Computed values

Zn2GeO4 (space group Imma), on the lattice of Zn2SiO4
functional: PBEsol
lowest optical-branch frequency at the BZ center (negative for an imaginary mode): 95.34 1/cm
orientationally averaged electronic relative permittivity εr,∞: 4.500
orientationally averaged refractive index in the long-wavelength limit: 2.121
experiment: unstrained Zn2GeO4 (hexagonal, R-3): refractive index = 1.802 (at 589 nm, along c)

NaICl₆ (space group R3̄)
functional: PET-MAD-S 1.6+D3(BJ) (machine-learned potential)
G_VRH: 8.43 GPa
isotropic Young's modulus in the Voigt–Reuss–Hill (VRH) scheme: 21.54 GPa
elastic stiffness constant C11: 27.40 GPa
elastic stiffness constant C12: 9.11 GPa
elastic stiffness constant C13: 10.85 GPa
elastic stiffness constant C33: 29.47 GPa

Hf2SnPtS8 (space group C2/m)
functional: HSE06
lattice parameter a: 12.25 Å
lattice parameter b: 7.299 Å
c lattice constant: 7.247 Å
calculated density: 5.686 g cm⁻³
mean nearest-neighbor separation: 2.458 Å
β (conventional cell): 123.3 °

HfPt₂SSe₅ (space group P3m1)
functional: r2SCAN
calculated band gap Eg: 0.38 eV

NbMoSSe₃ (space group P3m1)
functional: r2SCAN+D3(BJ)
remark: without LO-TO splitting
highest-frequency Γ mode without LO–TO splitting: 385 1/cm

Mg₂ZrS₃O (space group Cm)
functional: optPBE-vdW
orientationally averaged effective hole mass (harmonic average): 0.696 m0

InBiO4 (space group Cmcm)
functional: MS-PBEl
ΔEf: -0.86 eV per atom

ordered ZnS₀.₂Te₀.₈ (space group R3m), [112̄0]–[0001] shear strain: +3.38%
functional: rev-vdW-DF2
calculated minimum direct band gap: 0.399 eV

LaPd₄Ag₂ (space group I4/mmm)
functional: r2SCAN
lattice parameter a: 6.849 Å
c lattice constant: 5.443 Å
calculated density: 10.15 g cm⁻³
mean nearest-neighbor separation: 2.756 Å

W2MoRu (space group Fm-3m), on the lattice of Nb2MoRu
functional: PET-OMAD-S (machine-learned potential)
remark: without LO-TO splitting
highest-frequency Γ mode without LO–TO splitting: 196 1/cm

RbAuH₂I₄ (space group I222)
functional: optB88-vdW
volume: 33.7 A^3/atom

ZnPd₂Cu (space group Fm3̄m)
functional: HSE03
density of electronic states g(E) within roughly 0.2 eV on either side of the Fermi level: 0.128 states/eV per atom

PbPtWO6 (space group P312)
functional: PET-OMAD-S (machine-learned potential)
elastic stiffness constant C44: 36.82 GPa
ν (Hill average): 0.340
polycrystalline longitudinal elastic wave velocity vl: 4.104 km s⁻¹
transverse acoustic velocity vT in polycrystalline form: 2.019 km s⁻¹
Debye temperature (elastic): 279.8 K

MgY₂HfO₆ (space group R3̄)
functional: HSE06
calculated minimum direct band gap: 6.254 eV
orientationally averaged effective hole mass (harmonic average): 1.361 m0

Al₃B₄N₇ (space group R3m), 2.5 GPa
functional: HSE06
calculated minimum direct band gap: 5.458 eV

RbBaAgVSe₄ (space group I4̄)
functional: MGGAC
net magnetic moment μ: 0.12 μ_B/atom

ordered TiPtGe₀.₅Sn₀.₅ (space group R3m)
functional: LDA
remark: doubtful
static dielectric constant: 24.8

CsNaH2 (space group R3m)
functional: PBEsol+D4
ΔEf: -0.17 eV per atom

Sc₂Sn (space group P6₃/mmc), at the lattice parameters of Ti₂Sn
functional: PBEsol
density of electronic states g(E) within roughly 0.2 eV on either side of the Fermi level: 1.255 states/eV per atom
direction-averaged Drude plasma frequency: 3.905 eV
intraband plasma frequency ωp (E ∥ ab): 2.735 eV
ħω_p,c: 5.549 eV
mean ρ0 × λ over crystal directions: 9.682 10⁻¹⁶ Ω m²
basal-plane resistivity scaling figure of merit (ρ0λ): 18.02 10⁻¹⁶ Ω m²

InAl₂N₃ (space group Cmc2₁)
functional: PBEsol
volume: 11.9 A^3/atom

TaAu (space group P4/nmm)
functional: rev-vdW-DF2
density of electronic states g(E) within roughly 0.2 eV on either side of the Fermi level: 0.788 states/eV per atom
⟨vF⟩: 5.043 10⁵ m/s

Lu₂Zr₂O₇ pyrochlore
functional: HSE06
ΔEf: -3.57 eV per atom

Rb2Ga2Br5Cl (space group P1)
functional: LDA
remark: doubtful: it includes the strain energy of another functional's geometry
energy of mixing ΔE_mix (reference states: RbGaCl₃ and RbGaBr₃, both in space group C2/m): 0.207 meV/atom

Ta2WCN2 (space group Pm)
functional: PBEsol
density of electronic states g(E) within roughly 0.2 eV on either side of the Fermi level: 0.146 states/eV per atom
G_VRH: 184.3 GPa
isotropic Young's modulus in the Voigt–Reuss–Hill (VRH) scheme: 466.4 GPa
direction-averaged Drude plasma frequency: 3.308 eV
mean ρ0 × λ over crystal directions: 29.34 10⁻¹⁶ Ω m²
ν (Hill average): 0.265

Na₂Li₂CaP₂ (space group R3̄m), -2.4% axial strain in the [11̄00] direction
functional: PBEsol
energy difference ΔE with respect to the unstrained lattice: 2.946 meV/atom
tension-positive uniaxial stress: -2.100 GPa

VNi₂Si₂ (space group P4/mbm)
functional: LDA
density of electronic states g(E) within roughly 0.2 eV on either side of the Fermi level: 0.783 states/eV per atom

Tl₃H₂F (space group Immm), 1.5 GPa
functional: MN15-L
density of electronic states g(E) within roughly 0.2 eV on either side of the Fermi level: 0.312 states/eV per atom

Cu₆TaVTe₈ (space group P4̄m2)
functional: v2-sregTM
average electron effective mass: 1.30 m0

Zr₂Ag₃ (space group P4/nmm), under biaxial strain of -1% in the (100) plane
functional: HSE06
density of electronic states g(E) within roughly 0.2 eV on either side of the Fermi level: 0.488 states/eV per atom
energy difference ΔE with respect to the unstrained lattice: 0.939 meV/atom
⟨σ∥⟩ (tension positive): -0.809 GPa

Pt₄Ag (space group C2/m)
functional: HSE06
calculated band gap Eg: 0.00 eV

Zn₃Si (space group P6₃/mmc), at the lattice parameters of Cu₃Si
functional: r2SCAN-L
density of electronic states g(E) within roughly 0.2 eV on either side of the Fermi level: 0.313 states/eV per atom

Rb₄SnPbAs₄ (space group I222)
functional: AM05
remark: doubtful: it includes the strain energy of another functional's geometry
ΔEf: -0.32 eV per atom